DFT results

Formula  Case  Method  Remark  Surface excess stress parallel to the cell edge of length 2.88 Å (positive values indicate tension) [N/m]  Surface stress ⊥ 2.88 Å cell edge (+ tensile, − compressive) [N/m]  Magnitude of the surface shear stress along the 2.88 Å cell edge [N/m]
free-standing (100)-cut membrane of rutile-structured GeO2 (P42/mnm) comprising 6 cationic layers  clean surface  r2SCAN+rVV10  not checked against measurements  6.09  -0.75  0.00